Calculations on an ideal, defect-free CsCl-type RhAl lattice (pulled normal to (111) at 0 K with the lateral lattice held and no shear, in its smallest cell, which allows no slip) with RPBE (remark: not checked against measurements) yield an ideal tensile strength (the highest normal stress) of 25.5 GPa.

Calculations on Sc segregated to a substitutional site at the Σ5 (310)[001] STGB in fcc Cu (one Sc atom per 0.20 nm² of boundary, pulled along its normal at 0 K with the lateral lattice held, 40-site bicrystal 3.6 Å across at its narrowest with boundaries 12 Å apart) with RPBE (remark: not checked against measurements; usually a few % past an instability) yield an ideal tensile strength (the highest normal stress) of 14.9 GPa.

Calculations on Ni (space group Fm3̄m, cubic) (in tension along [100], other stresses relaxed) with RPBE (remark: the same calculation in PBEsol missed its lab check; in PBEsol an instability sets in before the peak) yield an ideal tensile strength (first peak of the true stress) of 32.7 GPa.

With RPBE, we obtain for Ru (space group P6₃/mmc, hexagonal) (in tension along [2-1-13], other stresses relaxed) (remark: the same calculation in r2SCAN missed its lab check; in r2SCAN an instability sets in before the peak) an ideal tensile strength (first peak of the true stress) of 28.5 GPa.

Calculations on Ni₂Al₃ (space group P3̄m1, trigonal) (D513 structure, in tension along [10-10], other stresses relaxed) with DFT (r2SCAN) (remark: this method missed its lab check) yield an ideal tensile strength (first peak of the true stress) of 20.5 GPa and a ratio of the ideal strength to the Young's modulus of 0.086.

With DFT (r2SCAN), we obtain for PtAl2 (space group Fm-3m) (fluorite-type structure, under a constant hydrostatic tension of 2 GPa, in tension along [100], other stresses relaxed, stress and strain counted from the hydrostatic state) (remark: not checked against measurements; in r2SCAN an instability sets in before the peak) an ideal tensile strength (first peak of the true stress) of 36.7 GPa and an engineering tensile strain at the peak stress of 52.5 %.

Calculations on an ordered alloy with Te on 1 of 16 W sites in W (space group Im3̄m, cubic) (neutral W15Te cell of symmetry Pm-3m, in tension along [100], other stresses relaxed) with DFT-PBEsol (remark: not checked against measurements; earlier instabilities weren't tested) yield an ideal tensile strength (first peak of the true stress) of 22.7 GPa, an engineering tensile strain at the peak stress of 13.8 % and a change in the ideal tensile strength from the pure host's of -23.7 %.

With RPBE, we obtain for an ordered alloy with Bi on 1 of 16 Mo sites in Mo (space group Im3̄m, cubic) (neutral Mo15Bi cell of symmetry Pm-3m, in tension along [100], other stresses relaxed) (remark: not checked against measurements; earlier instabilities weren't tested) an ideal tensile strength (first peak of the true stress) of 18.8 GPa, an engineering tensile strain at the peak stress of 12.5 % and a change in the ideal tensile strength from the pure host's of -31.4 %.